First-principles data

RuAl(110) with 1.0 F per nm² on its terrace, etch step *RuF2 + *F → RuF3(g) (the Ru is an adatom, and takes F from the terrace), surface unit cell of 1.00 nm²; r2SCAN+rVV10 (remark: r2SCAN+rVV10's magnetism here may be an artefact); Ru-F separation at the saddle point (bond formed in the reaction): 2.41 Å; r(Al-F) at the TS, bond broken: 2.60 Å; r(Ru-F) at the TS, bond broken: 4.17 Å; lower-bound estimate of the imaginary harmonic frequency at the transition state: 165 1/cm